DFT results

Calculations on the O/Rh(1 ML)/Ir/Rh(111) system subjected to -2% strain with the mean of r²SCAN and BEEF-vdW yield an E_ad of O at 1/4 ML coverage of -1.94 eV, a perpendicular O vibrational frequency at 1/4 ML of 499 cm⁻¹ and a swap energy of the two topmost layers of the oxygen-covered surface of 0.21 eV atom⁻¹.